1. OH-terminated amorphous SiO₂ (4.1 OH nm⁻²), reaction O-H* + Ru(EtCp)2 → O-Ru(EtCp)* + EtCpH (Ru(EtCp)2 = bis(ethylcyclopentadienyl)ruthenium) at a full inhibitor layer of butanoic acid (bound by nPrCOOH + OH* → C4H7O2* + H2O; 3.4 per nm²), A = 1.45 nm² per cell: r²SCAN+rVV10 (remark: not checked against measurements; one patch of a glass that a learned potential made; the slab has a lower form) ΔE_rxn (separated reactants → adsorbed products) 1.83 eV, overall energy change of reaction from isolated reactants to isolated products 2.20 eV
2. TiN(111), with a full layer of NH in the places of the next N, reaction N-H* + HfCl4 → N-HfCl3* + HCl (first ligand exchange), A = 0.93 nm² per surface cell: RPBE//r²SCAN+rVV10 (remark: r2SCAN+rVV10 missed its lab check on barriers) activation energy with respect to the adsorbed reactant 0.40 eV, apparent barrier referenced to separated reactants 0.80 eV, reverse barrier from the adsorbed products 0.79 eV, maximum uphill energy along the full pathway through desorption, from any state to any later one 0.80 eV
3. gas-phase reaction Hf(CH3)2Cp2 → Hf(CH2)Cp2 + CH4: ωB97M(2)//PBE0-D3(BJ) (remark: not checked against measurements) reaction enthalpy ΔrH at T = 298 K 171.3 kJ/mol
4. the reaction CO2* → CO* + O* on Mo(110) precovered with 6.2 O per nm², 1.12 nm² cell: harmonic transition-state theory on RPBE//rev-vdW-DF2 (remark: the layer rearranges into a higher form than its reference, and a lower one may exist; any barrier to entering the layer is left out) base-10 logarithm of the reaction probability per incident gas molecule at 300 °C, if not blocked by the layer -6.2
5. heavily germanium-doped GaN (P63mc, 6.25% of the gallium replaced, 2.7×10²¹ dopant atoms/cm³), neutral dopants on a regular lattice, r2SCAN cell of the dopant-free crystal, SOC off: DFT (r2SCAN) (remark: not checked against measurements) ratio of doped to pristine band group velocity at the Fermi level, with supercell folding corrected for 1, Bloch spectral weight of the unfolded band at the Fermi level EF 90 %, Ge character of the band at the Fermi surface 8.5 %, host band weight on the substitution site before doping (at the Fermi surface) 2.2 %
6. F-terminated m-HfO₂(1̄11) (18.3 F nm⁻²), ligand transfer F* + Hhfac → hfac* + HF, which hands hfac to a top Hf atom (originally bonded to 5 F and 3 O), surface area of 1.31 nm² per cell: HSE06-D3(BJ)//r²SCAN+rVV10 (remark: r2SCAN+rVV10 missed its lab check on barriers; includes a rearrangement after desorption; the barrier may be largely the molecule's release from another site; the starting site has a lower form; the surface is metastable, as it has a lower form) effective activation energy Ea,eff (largest uphill climb from any state to a later one, desorption included) 1.23 eV
7. bare (111) face of copper, reaction Hhfac → hfac* + H* (by O-H scission; Hhfac = hexafluoroacetylacetone (enol)), cell footprint 0.88 nm², gas pressure set to 10 Pa: transition-state theory on rev-vdW-DF2//r²SCAN+rVV10 (remark: this method missed its lab check on sticking probabilities) Arrhenius Ea of the reaction from the adsorbed state at 250 °C 0.39 eV, decadic logarithm of the rate coefficient in s⁻¹ for reaction out of the adsorbed state at 250 °C 10.4, log kb (base 10, backward reaction, s⁻¹) at 250 °C 5.3, decadic logarithm of the reaction probability per incident molecule at 250 °C -7.1
8. non-crystalline In-Ga oxide of metal composition In:Ga = 1:1, O atom (bonded to 1 In and 2 Ga; 2.81 Å from the defect) at an O vacancy (charge 0; the missing O was bonded to 3 In; nearest metals In at 1.8 Å, In at 2.0 Å, In at 2.0 Å, Ga at 3.2 Å and In at 3.6 Å): DFT (r2SCAN) (remark: such values missed their lab check; a learned potential made the glass) ¹⁷O quadrupolar coupling constant C_Q 6.11 MHz, quadrupolar asymmetry parameter ηQ 0.17
9. the reaction MoO2Cl2* + H* → MoO2Cl* + HCl* on Si-terminated tetragonal MoSi2(112): harmonic transition-state theory on RPBE//rev-vdW-DF2 (remark: a lower path, on which other bonds change too, may exist; only an estimate, as no saddle converged) lg(kf/s⁻¹) at 200 °C, site-normalised, unit coverages -10.0, lg(kf/s⁻¹) at 300 °C, site-normalised, unit coverages -5.9, lg(kf/s⁻¹) at 400 °C, site-normalised, unit coverages -3.0
10. amorphous multicomponent oxide with In, Ga and Zn cations in a mole ratio of 1:3:6, O atom (bonded to 2 Ga and 1 Zn; 2.82 Å from the defect) at an O vacancy holding two H (charge 0; as two H on metals; the missing O was bonded to 1 In, 1 Ga and 1 Zn; nearest metals Ga at 2.2 Å, Zn at 2.2 Å, In at 2.3 Å, Zn at 3.3 Å and Zn at 3.5 Å): HSE06 on r²SCAN geometries (remark: such values missed their lab check; a learned potential made the glass) ¹⁷O quadrupolar coupling constant C_Q 4.50 MHz
11. amorphous InGaZnO₄, O atom (bonded to 2 In and 2 Zn; 3.91 Å from the defect) at interstitial H (charge +1; as a hydroxyl; nearest metals In at 2.4 Å, In at 2.7 Å, Zn at 2.8 Å, Ga at 2.8 Å and In at 2.9 Å): LAK on r²SCAN geometries (remark: such values missed their lab check; a learned potential made the glass) ¹⁷O quadrupolar coupling constant C_Q 1.37 MHz
12. gas-phase reaction MoO2(OEt)2 → MoO2(OEt) + OEt: PBE0-D3(BJ) (remark: not checked against measurements) DH_298 (bond dissociation enthalpy) 390.5 kJ/mol, ΔS(298 K, 1 bar) for the reaction 201 J/(mol K)
13. a free-standing (10-10) film of 6 cation layers cut from wurtzite (P63mc) ZnO, 2×1 cell, with 1 NH3 taken up on each face per 34 Å² cell: PBEsol on r²SCAN+rVV10 geometries (remark: not checked against measurements) surface formation energy (mean of both faces, relative to the crystal and free NH3 at 0 K) 0.39 J/m^2, 0 K formation energy E_form relative to wurtzite bulk (P63mc) and NH₃(g) 67.3 meV per cation, ΔE_ads per NH₃ vs. the bare slab (exothermic if negative) -1.288 eV
14. gas-phase reaction GaCl2I → GaCl2 + I: ωB97M-V//PBE0-D3(BJ) (remark: not checked against measurements) DH_298 (bond dissociation enthalpy) 267.9 kJ/mol, Gibbs free energy of reaction at 298 K and 1 bar 229 kJ/mol, Gibbs free energy of reaction at 500 K and 1 bar 202 kJ/mol, Gibbs free energy of reaction at 700 K and 1 bar 174 kJ/mol
15. interstitial H at the coincidence interface of Al-terminated θ-CuAl2(001) with O-terminated α-quartz SiO2(0001), one solute per 1.08 nm² of interface, lattice-matched at 3:5 surface cells with a 15° twist, mismatch strain of 3.5% and -0.4% taken up by SiO₂: RPBE (remark: not checked against measurements; an idealized interface, with no sites tried inside the SiO2; the partner has distorted) E_seg at the most stable site, relative to a bulk CuAl₂ interstitial site (negative = bound) -0.62 eV
16. bare Ru(0001), tetrakis(dimethylamido)hafnium adsorbed on a full inhibitor layer of benzaldehyde (bound by benzaldehyde → C7H5O* + ½ H2; 2.5 per nm²), 1.57 nm² cell, gas at 10 Pa: transition-state theory on optB88-vdW//r²SCAN+rVV10 (remark: not checked against measurements; with estimated vibrations) log10 of the equilibrium site occupancy (fraction of sites) by the intact molecule at 250 °C, neglecting reactions -5.5